First-principles data

r²SCAN+rVV10 gives P63/mmc Nd(0001) on I41/a CaZnF4(112) (remark: this method failed a lab check: work of separation) a work of separation per unit area of 1.76 J/m2.
r²SCAN+rVV10 gives C2/m Al2O3(100) on P63/mmc CuScO2(11-22), fit 2 a work of separation per unit area of 1.37 J/m2, a shortest interfacial contact distance of 1.82 Å and an interface dipole (ID) of 0.261 eV.
r²SCAN+rVV10 gives hexagonal Hf$_{5}$Si$_{3}$(10-10)/bcc W(110) a work of separation per unit area of 5.56 J/m2, a shortest interfacial contact distance of 2.46 Å and a contact potential difference of -0.479 eV.
r²SCAN+rVV10 predicts that orthorhombic BaMgF$_{4}$(010)/cubic Ge(110) has a work of separation per unit area of 0.428 J/m2, a shortest interfacial contact distance of 2.46 Å and an interface dipole (ID) of -0.651 eV.
r²SCAN+rVV10 gives tetragonal TaMoN(001)/Ruddlesden-Popper Ba$_{2}$ZrS$_{4}$(001) (remark: this method failed a lab check: work of separation) a work of separation per unit area of 0.914 J/m2.
r²SCAN+rVV10 gives cubic ScPd$_{3}$(100)/tetragonal CoPt(001) a work of separation per unit area of 4.66 J/m2, a shortest interfacial contact distance of 2.83 Å and a contact potential difference of -0.819 eV.
r²SCAN+rVV10 predicts that cubic HoTl(110)/tetragonal HfH$_{2}$(101) has a work of separation per unit area of 1.90 J/m2, a shortest interfacial contact distance of 2.16 Å and a contact potential difference of 0.0936 eV.
r²SCAN+rVV10 predicts that R-3m SnSb2Te4(0001) on Fd-3m Si(100), fit 4 has a work of separation per unit area of 0.895 J/m2, a shortest interfacial contact distance of 2.52 Å and an interface dipole (ID) of 0.184 eV.
r²SCAN+rVV10 gives tetragonal AgGaS$_{2}$(101)/α-Ge$_{3}$N$_{4}$(10-10) a work of separation per unit area of 1.42 J/m2, a shortest interfacial contact distance of 1.85 Å and an interface dipole (ID) of 0.261 eV.
r²SCAN+rVV10 gives P63/mmc C(0001) on R-3m Bi3Se4(0001) a work of separation per unit area of 0.286 J/m2, a shortest interfacial contact distance of 3.69 Å and a contact potential difference of -0.307 eV.
r²SCAN+rVV10 predicts that tetragonal Mo$_{5}$Si$_{3}$(110)/trigonal BaMg$_{2}$Sb$_{2}$(0001) (remark: this method failed a lab check: work of separation) has a work of separation per unit area of 1.62 J/m2.
r²SCAN+rVV10 predicts that Pm-3m LaAlO3(110) on R3m RbIO3(11-20) has a work of separation per unit area of 0.977 J/m2, a shortest interfacial contact distance of 1.98 Å and an interface dipole (ID) of 1.68 eV.
r²SCAN+rVV10 predicts that L12 NbIr$_{3}$(111)/cubic LaCd(111) has a work of separation per unit area of 3.39 J/m2, a shortest interfacial contact distance of 2.77 Å and a contact potential difference of 1.78 eV.
r²SCAN+rVV10 gives tetragonal Ca$_{2}$ZnN$_{2}$(001)/orthorhombic CaBr$_{2}$(100) a work of separation per unit area of 0.208 J/m2, a shortest interfacial contact distance of 3.11 Å and an interface dipole (ID) of -0.966 eV.
r²SCAN+rVV10 predicts that bcc W(110)/orthorhombic BaCu$_{2}$Se$_{2}$(001) (remark: this method failed a lab check: work of separation) has a work of separation per unit area of 2.75 J/m2.
r²SCAN+rVV10 predicts that Fd-3m CoCr2O4(111) on Fm-3m Be2C(111) has a work of separation per unit area of 1.23 J/m2, a shortest interfacial contact distance of 1.53 Å and an interface dipole (ID) of 1.05 eV.
r²SCAN+rVV10 predicts that Pm-3m Mg3NF3(100) on F-43m InP(100) has a work of separation per unit area of 0.933 J/m2, a shortest interfacial contact distance of 2.26 Å and an interface dipole (ID) of -1.04 eV.
r²SCAN+rVV10 predicts that cubic Ca(110)/tetragonal InGaP$_{2}$(112) [zincblende (110)] (remark: this method failed a lab check: work of separation) has a work of separation per unit area of 2.19 J/m2.
r²SCAN+rVV10 predicts that body-centered tetragonal In(001)/hexagonal TaSi$_{2}$(10-10) has a work of separation per unit area of 2.06 J/m2, a shortest interfacial contact distance of 2.86 Å and a contact potential difference of 0.0918 eV.
r²SCAN+rVV10 gives hexagonal Pd$_{2}$Si(10-10)/zircon-type GdVO$_{4}$(100) (remark: this method failed a lab check: work of separation) a work of separation per unit area of 0.978 J/m2.
r²SCAN+rVV10 gives tetragonal CuInSe$_{2}$(110)/monoclinic As$_{2}$Te$_{3}$(201) a work of separation per unit area of 0.302 J/m2, a shortest interfacial contact distance of 2.71 Å and an interface dipole (ID) of 0.653 eV.
r²SCAN+rVV10 gives PtS2(0001) (P-3m1)/BaSnF6(11-20) (R-3) a work of separation per unit area of 0.238 J/m2, a shortest interfacial contact distance of 2.91 Å and an interface dipole (ID) of -0.0623 eV.
r²SCAN+rVV10 gives cubic LiBr(110)/orthorhombic Rb$_{2}$S$_{3}$(100), lattice match 3 a work of separation per unit area of 0.410 J/m2, a shortest interfacial contact distance of 2.45 Å and an interface dipole (ID) of 0.347 eV.
r²SCAN+rVV10 predicts that rhombohedral AlF$_{3}$(01-12)/tetragonal SnO$_{2}$(100) has a work of separation per unit area of 1.35 J/m2, a shortest interfacial contact distance of 1.95 Å and an interface dipole (ID) of 2.04 eV.
r²SCAN+rVV10 gives F-43m LiZnN(110) on Pm-3m Ca3PN(110) a work of separation per unit area of 1.48 J/m2, a shortest interfacial contact distance of 1.86 Å and an interface dipole (ID) of 2.64 eV.
r²SCAN+rVV10 predicts that rhombohedral SmSI(0001)/cubic GaAs(110) has a work of separation per unit area of 0.199 J/m2, a shortest interfacial contact distance of 3.81 Å and an interface dipole (ID) of -0.196 eV.
r²SCAN+rVV10 predicts that C2/m As2Te3(100) on R-3m RbDyS2(11-20), fit 2 has a work of separation per unit area of 0.257 J/m2, a shortest interfacial contact distance of 3.10 Å and an interface dipole (ID) of 0.396 eV.
r²SCAN+rVV10 predicts that perovskite Ti$_{3}$AlC(100)/rock-salt MgO(100) (remark: this method failed a lab check: work of separation) has a work of separation per unit area of 2.33 J/m2.
r²SCAN+rVV10 gives monoclinic HfS$_{3}$(001)/rhombohedral CaMgC$_{2}$O$_{6}$(21-34) a work of separation per unit area of 0.261 J/m2, a shortest interfacial contact distance of 2.90 Å and an interface dipole (ID) of -0.263 eV.
r²SCAN+rVV10 gives Pm-3m LaPd3(100) on P-6m2 WC(10-10), fit 3 a work of separation per unit area of 4.14 J/m2, a shortest interfacial contact distance of 2.23 Å and a contact potential difference of -0.526 eV.
r²SCAN+rVV10 predicts that P4/mbm V3B2(110) on P63/mmc Ru(0001) has a work of separation per unit area of 5.93 J/m2, a shortest interfacial contact distance of 2.26 Å and a contact potential difference of -0.207 eV.
r²SCAN+rVV10 predicts that R-3m RbNdS2(10-14) on F-43m LiAlGe(110) has a work of separation per unit area of 0.757 J/m2, a shortest interfacial contact distance of 2.35 Å and an interface dipole (ID) of -1.34 eV.